SnGe (I-4m2), under +1.5% of biaxial strain in the (001) plane / r²SCAN / density of electronic states g(E) within roughly 0.4 eV on either side of the Fermi level: 0.041 states/eV per atom
tetragonal SiSn (I-4m2, No. 119) / PBEsol+D3 / density of electronic states g(E) within roughly 0.4 eV on either side of the Fermi level: 0.141 states/eV per atom
D023 HfAl3 (I4/mmm), Ta substituting for Hf, 1 in 10 / PBE / density of electronic states g(E) within roughly 0.4 eV on either side of the Fermi level: 0.285 states/eV per atom
cubic Hf4C3N (Pm-3m, No. 221) / revPBE / density of electronic states g(E) within roughly 0.4 eV on either side of the Fermi level: 0.177 states/eV per atom
orthorhombic Ta3Hf2C5 (Immm, No. 71), neutral tantalum vacancy (site 2 of 2), 30-atom cell / PBEsol / density of electronic states g(E) within roughly 0.4 eV on either side of the Fermi level: 0.217 states/eV per atom
trigonal Mo7TaN8 (P3m1, No. 156), neutral nitrogen vacancy (site 4 of 4), 32-atom cell / PBE / density of electronic states g(E) within roughly 0.4 eV on either side of the Fermi level: 0.454 states/eV per atom
trigonal Zn2MgAu3 (P-3m1, No. 164) / LDA / density of electronic states g(E) within roughly 0.4 eV on either side of the Fermi level: 0.237 states/eV per atom
CoNiSi4 (R-3m), neutral Co vacancy, 24-atom cell / LDA / density of electronic states g(E) within roughly 0.4 eV on either side of the Fermi level: 0.255 states/eV per atom
hexagonal NbLuSe4 (P-6m2, No. 187), tantalum substitutional on niobium, under -1% of biaxial strain in the (0001) plane, 1 in 4 / PBE (remark: doubtful) / density of electronic states g(E) within roughly 0.4 eV on either side of the Fermi level: 0.740 states/eV per atom
Cu2As (P4/nmm) / r2SCAN+rVV10 / density of electronic states g(E) within roughly 0.4 eV on either side of the Fermi level: 0.314 states/eV per atom
trigonal PbSi5Ge6 (P3m1, No. 156) / r²SCAN / density of electronic states g(E) within roughly 0.4 eV on either side of the Fermi level: 0.089 states/eV per atom
orthorhombic SnAu4KGe (Ima2, No. 46) / r²SCAN / density of electronic states g(E) within roughly 0.4 eV on either side of the Fermi level: 0.314 states/eV per atom
hexagonal ZrBr3 (zirconium tribromide) (P6_3/mcm, No. 193), titanium substitutional on zirconium, 25% Ti / r2SCAN+rVV10 / density of electronic states g(E) within roughly 0.4 eV on either side of the Fermi level: 0.262 states/eV per atom / spin polarisation of the electronic states near the Fermi level: 57.89 %
monoclinic Zn4Cd2PtPdSc4 (Cm, No. 8) / PBE (remark: doubtful: the average over energy may be far from the value at the Fermi level itself, and can even change the other way) / density of electronic states g(E) within roughly 0.4 eV on either side of the Fermi level: 0.779 states/eV per atom
orthorhombic BiAlAg6 (Pmm2, No. 25) / PBEsol / density of electronic states g(E) within roughly 0.4 eV on either side of the Fermi level: 0.279 states/eV per atom
orthorhombic WP2 (tungsten diphosphide) (Cmc2_1, No. 36), neutral phosphorus vacancy (5-fold site), 36-atom cell / WC / density of electronic states g(E) within roughly 0.4 eV on either side of the Fermi level: 0.333 states/eV per atom